thortveitite-type In2Si2O7 | r²SCAN | mean nearest-neighbour (NN) distance of silicon for a coordination number of 5: 1.861 Å
Ca3Au6Si5Ge (Fmm2) | PBEsol | mean nearest-neighbour (NN) distance of silicon for a coordination number of 5: 2.496 Å
Ti2Co3NiSi2Ge2 (C2, no. 5) | r²SCAN | mean nearest-neighbour (NN) distance of silicon for a coordination number of 5: 2.226 Å | mean nearest-neighbour (NN) distance of germanium for a coordination number of 5: 2.295 Å